First-principles data

We ran RPBE//rev-vdW-DF2 on Ir(CH2CHCH2)3 on NH-precovered Ir(111) (5.6 NH/nm²) (slab cell with a surface area of 1.61 nm²) (remark: the same calculation in rev-vdW-DF2 missed its lab check on clean surfaces; the layer has a lower arrangement that the search missed; the search may have missed a lower arrangement of the layer) and found that its adsorption energy (negative if bound) is 0.35 eV.
When a substitutional Ru impurity in diamond-cubic Ge (at the measured lattice, charge -1, spin 1/2, about C3v symmetry, nucleus: Ru with 4 Ge at 2.34 to 2.37 Å, part of the defect and with the most spin) is calculated with r2SCAN on HSE06 geometries (remark: sensitive to the k-mesh), the net spin on the atom (in its Voronoi cell) is 0.350 electrons.
We ran transition-state theory on r2SCAN+rVV10 on the reaction Si-O + H2 → Si-H + H-O of one molecule with one Si-O bond in a-MgSiO3 (breaking one 1.62 Å bond picked to give a low-energy product, where the target Si has 4 bonds to O and the outgoing O has 1 to Si and 2 to Mg, the breaking one meeting the others at 91° and 170°) (remark: not checked against measurements; a learned potential made the glass; other bonds change too; the search is unsure in glasses with a metal; no tunnelling or back reaction) and found that its log10 of the rate per bond in s⁻¹ (in equilibrium with the gas at 1 bar, 400 °C) is -13.1 and its log10 of the rate per bond in s⁻¹ (in equilibrium with the gas at 1 bar, 900 °C) is -4.7.
We ran HSE06 on r2SCAN geometries on an O atom (bonded to 1 In and 2 Ga; 3.80 Å from the defect) at an O vacancy holding one H (charge +1; as H on metal; the missing O was bonded to 1 In, 1 Ga and 1 Zn; nearest metals Ga at 1.9 Å, In at 2.1 Å, Zn at 2.2 Å, Ga at 3.5 Å and Zn at 3.6 Å) in amorphous In-Ga-Zn oxide (In:Ga:Zn = 1:4:1) (remark: such values missed their lab check; a learned potential made the glass) and found that its quadrupole coupling C_Q of ¹⁷O is 5.12 MHz.
We ran HSE06 on interstitial H near the interface of HfO2 on GaN(0001) (3.9 Å into the amorphous HfO2 from interface 1, the Ga face, (0001), of GaN against HfO2, bonded to 1 O at charge +1, bonded to 3 Hf at charge -1) (remark: one site in one model; one charge is only metastable; the glass itself may hold the carrier; includes a wider rearrangement of the stack; its depth differs with its charge; this method missed its lab check; includes rebonding) and found that its mass-weighted displacement ΔQ between the charge states (+1/-1) is 47.6 amu^½ Å.
We ran r2SCAN on interstitial P in MoSi2 (I4/mmm) (most stable site, P next to 4 Si and 4 Mo, P taken from P2 gas) (remark: not checked against measurements) and found that its solution energy (without zero-point energy) is 4.75 eV and its solution energy (with zero-point energy) is 4.80 eV.
We ran r2SCAN on Hf0.5Zr0.5O2 in the antipolar Pbca structure, dual-substituted on the cation sublattice with 6.25% Sr and 12.5% Nb (0 GPa, Hf13Zr13Nb4Sr2O64 quasirandom supercell, single configuration) (remark: not checked against measurements) and found that its energy relative to the polar Pca21 phase is -10.5 meV per formula unit.
When Sn at the Mo(001)/TiN(001) coincidence interface (solute at an Mo site, 1.2 Å from the interface plane, 0.79 nm² of interface per solute atom, matching 8:9 surface unit cells, rotated 45°, TiN at -0.7% and -0.7% strain) is calculated with r2SCAN (remark: not checked against measurements; an idealized interface, with no sites tried inside the TiN), the segregation energy from a substitutional site in bulk Mo (negative if bound) is -0.73 eV.